When tetragonal Hf$_2$FeIn (P4/mmm) is calculated with SG4, the lowest optical phonon at the zone centre (negative if imaginary) is 55.39 cm⁻¹.
We ran SevenNet-l3i5 (machine-learned potential) on rhombohedral Ca$_3$Al$_2$S$_5$Se (R3) and found that its lowest optical phonon at the zone centre (negative if imaginary) is 42.79 cm⁻¹.
When orthorhombic FeCo$_3$Ag (Cmcm) is calculated with GGA-PBEsol, the lowest optical phonon at the zone centre (negative if imaginary) is 109.4 cm⁻¹.
We ran GGA-PBEsol on trigonal MgCd$_3$SeTe$_3$ (P3m1) and found that its lowest optical phonon at the zone centre (negative if imaginary) is 25.86 cm⁻¹, its onset of strong absorption (10 per μm) is 2.353 eV, its reflectance at 589 nm is 26.96 %, its refractive index at 589 nm is 3.107, its extinction coefficient at 589 nm is 0.383 and its refractive index at 193 nm is 1.459.
We ran PET-OMat-S (machine-learned potential) on tetragonal La$_2$Ag$_3$Al$_4$Ge (P-4m2) and found that its lowest optical phonon at the zone centre (negative if imaginary) is 28.75 cm⁻¹.
When tetragonal Mg$_4$PbP$_2$Bi$_2$ (P4/mmm) is calculated with PET-OMat-S (machine-learned potential), the lowest optical phonon at the zone centre (negative if imaginary) is -58.30 cm⁻¹.
We ran PET-MAD-S 1.6 (machine-learned potential) on Au2LiSb (P4/mmm) and found that its lowest optical phonon at the zone centre (negative if imaginary) is 52.01 cm⁻¹.
When W3Cu2Al4 (C2/m) is calculated with PET-OMAD-S (machine-learned potential), the lowest optical phonon at the zone centre (negative if imaginary) is 70.27 cm⁻¹.
We ran MACE-MPA-0+D3(BJ) (machine-learned potential) on trigonal MgGa$_2$SnO$_6$ (P-3m1) and found that its lowest optical phonon at the zone centre (negative if imaginary) is 31.12 cm⁻¹.
We ran PET-OMAD-S (machine-learned potential) on Ge4SSe3 (P4/mmm) and found that its lowest optical phonon at the zone centre (negative if imaginary) is -110.9 cm⁻¹.
When C5H4N2O3S2 (P-1) (at 1 GPa) is calculated with r2SCAN+D3(BJ), the lowest optical phonon at the zone centre (negative if imaginary) is 69.64 cm⁻¹.
We ran HISS on MoZn5 (P-62m) and found that its lowest optical phonon at the zone centre (negative if imaginary) is 104.8 cm⁻¹.
We ran rVV10 on triclinic C$_{10}$H$_{12}$As$_2$O$_4$ (P-1) and found that its lowest optical phonon at the zone centre (negative if imaginary) is 50.14 cm⁻¹.
We ran PET-OMat-S (machine-learned potential) on hexagonal Sr$_2$FeCuP$_2$ (P-6m2) (remark: not the ground state) and found that its lowest optical phonon at the zone centre (negative if imaginary) is 90.83 cm⁻¹.
We ran PET-MAD-S 1.6 (machine-learned potential) on rhombohedral Mg$_2$Hg$_2$ZnTe$_5$ (R3m) and found that its lowest optical phonon at the zone centre (negative if imaginary) is -31.06 cm⁻¹.
We ran N12 on cubic Li$_2$RhGa (F-43m) and found that its lowest optical phonon at the zone centre (negative if imaginary) is 196.6 cm⁻¹.
We ran PET-OMat-S (machine-learned potential) on cubic NiSc$_2$S$_4$ (Fd-3m) (remark: not the ground state) and found that its lowest optical phonon at the zone centre (negative if imaginary) is 84.75 cm⁻¹.
When Ga3Cd2 (R-3m) is calculated with GGA-PBEsol, the lowest optical phonon at the zone centre (negative if imaginary) is 51.38 cm⁻¹.
When rhombohedral CsRb$_3$Gd$_4$O$_8$ (R-3m) is calculated with GGA-PBEsol, the lowest optical phonon at the zone centre (negative if imaginary) is 58.16 cm⁻¹.
When cubic Ca$_2$ZnSi (Fm-3m) is calculated with r²SCAN, the lowest optical phonon at the zone centre (negative if imaginary) is 114.5 cm⁻¹.
When Mn4SnC2As (P-6m2) is calculated with PET-OMat-S (machine-learned potential) (remark: not the ground state), the lowest optical phonon at the zone centre (negative if imaginary) is 71.22 cm⁻¹.
We ran MACE-MPA-0 (machine-learned potential) on trigonal Sc$_6$O$_6$SeS$_2$ (P-31m) and found that its lowest optical phonon at the zone centre (negative if imaginary) is 137.2 cm⁻¹.
We ran PET-OMAD-S (machine-learned potential) on rhombohedral RbNa$_2$Ag$_3$P$_2$ (R-3m) and found that its lowest optical phonon at the zone centre (negative if imaginary) is 55.43 cm⁻¹.
We ran HSE06+D3 on C7H4F2Se (P21/m) (at 1 GPa) and found that its lowest optical phonon at the zone centre (negative if imaginary) is 19.48 cm⁻¹.